DFT results

* amorphous InGaZnO4, Ga atom (bonded to 4 O; 3.28 Å from the defect) at interstitial H (charge -1; as H on metal; nearest metals Zn at 1.6 Å, Zn at 1.7 Å, In at 3.2 Å, In at 3.2 Å and Ga at 3.3 Å): HSE06 on r2SCAN geometries (remark: such values missed their lab check; a learned potential made the glass; usually not the lowest form at this charge) ⁷¹Ga quadrupolar coupling constant C_Q -11.7 MHz